PBE0-D3(BJ)/SMD//B3LYP-D4 gives the Hf-O bond-breaking step in wet etching of HfO2 (modeled by the HfF3-OHf(OH)3 cluster) by liquid water (hydrolysis in pure water, 3 additional explicit water molecules) (remark: this method missed its lab check; includes the metal's uptake of water; the metal may hold too few waters; forms with a further bridge, which can be much lower, were left out) a free energy of the pre-reaction complex with respect to the isolated reactants at 25 °C of -111.0 kJ/mol, a Gibbs free energy of activation for Hf–O bond cleavage at 25 °C relative to the separated reactants of -53.0 kJ/mol and a ΔG of the product complex vs. separated reactants (25 °C) of -75.1 kJ/mol.